Simulation summary

r²SCAN+rVV10 gives the band of the Si-O stretch of OH bonded to Si (mixed with the bend of OH bonded to Si; motion of the slab's own bonds; the lower in wavenumber of 2 such; one mode per cell) at the reacting site after the step H2O(g) → OH* + H* (at the two atoms of one dimer (bare Si and bare Ge)) on Si(001)-(2×1) surface terminated with hydrogen except at the reaction site (2.4 nm² surface cell) (remark: the product may have lower forms) a harmonic vibrational wavenumber ν̃ of 794 cm^-1 and a harmonic frequency with H replaced by D of 625 cm^-1.